Calculated properties

HfZr₃Ir₄Sb₄ (space group P4̄2m, #111); LAK (remark: doubtful: it includes the strain energy of another functional's geometry); mixing enthalpy with respect to P4̄2m HfIrSb and P4̄2m ZrIrSb -17.53 meV atom⁻¹